When the Ruddlesden–Popper (RP) compound Ba4Sn3O10 (fully relaxed, space group I4/mmm, axes of the ideal Ruddlesden-Popper cell with a ≤ b) is calculated with GGA-PBEsol (remark: the same calculation in r2SCAN+rVV10 missed its lab check), the soft-mode share of the a-axis lattice permittivity is 0.45 and the soft-mode fraction of the ionic dielectric constant along b is 0.45. We ran GGA-PBEsol on a SrTiO3–BaTiO3 perovskite superlattice with (111) orientation (space group R3m, 1 then 3 cation planes repeated, stress-free, pseudocubic axes c ≥ b ≥ a) (remark: the same calculation in r2SCAN+rVV10 missed its lab check; the cell is polar, so this may be a frozen ferroelectric's response; omits the quantum motion that keeps real SrTiO3 non-polar) and found that its soft-mode share of the a-axis lattice permittivity is 0.29 and its soft-mode fraction of the ionic dielectric constant along b is 0.29. When rock-salt MgO with 4 Be for Mg in 16 formula units (one quasi-random cell, (111) film at +1% biaxial strain, space group P1, pseudocubic axes a ≤ b ≤ c) is calculated with r2SCAN+rVV10 (remark: this method missed its lab check; for one orientation of the dopants; r2SCAN+rVV10 missed a lab check of how strain shifts anatase's soft mode), the soft-mode share of the a-axis lattice permittivity is 0.08 and the proportion of the ionic dielectric response along c arising from the soft phonon is 0.10. When Ruddlesden-Popper Ba3Sn2O7 (stress-free, space group I4/mmm, the ideal Ruddlesden-Popper cell's axes a ≤ b) is calculated with GGA-PBEsol (remark: the same calculation in r2SCAN+rVV10 missed its lab check), the soft-mode share of the a-axis lattice permittivity is 0.47 and the soft-mode fraction of the ionic dielectric constant along b is 0.47.